Calculated properties

orthorhombic ordered Sn₀.₅Si₀.₅O₂ (Cmmm), +4.5% shear deformation between [001] and [010]; HSE06@PBE; theoretical direct band gap 4.159 eV
monoclinic CuAlSi₂O₆ (C2/c); HSE06; theoretical direct band gap 4.475 eV
cubic MgLu₂S₄ (Fd3̄m); HSE06@PBE; theoretical direct band gap 2.943 eV
SnMgSeTe (P3m1); PBE0@PBE; theoretical direct band gap 1.474 eV
tetragonal Ca₂ScVO₆ (I4/m), -2% biaxial strain parallel to (001); LDA; theoretical direct band gap 1.734 eV
α-Al₂O₃; GW (G₀W₀@PBEsol); theoretical direct band gap 8.836 eV [measured: band gap = 8.8 eV (α (sapphire))]
In3GaTe2Se2 (P3m1), +2.4% biaxial strain in the (0001) plane, other dimensions held; r²SCAN+D3(BJ); theoretical direct band gap 0.513 eV
orthorhombic K₂PbO₃ (Cmcm); HSE06; theoretical direct band gap 2.615 eV
rhombohedral ordered AlP₀.₅Sb₀.₅ (R3m), -3% [0001] uniaxial strain, lateral dimensions fixed; HSE06@PBE; theoretical direct band gap 1.062 eV
rhombohedral ordered CdSn₀.₅Ge₀.₅O₃ (R3), -0.5% biaxial strain parallel to (0001); PBE; theoretical direct band gap 0.634 eV
4H-ZnSe; GW (G₀W₀@PBE); theoretical direct band gap 2.345 eV [measured: ZnSe (F-43m): band gap = 2.7 eV (bulk)]
rhombohedral Sb₂SSeTe (R3m); PBE0 (remark: doubtful: the step to a band edge, which was taken from another method's bands, may not hold here); theoretical direct band gap 0.817 eV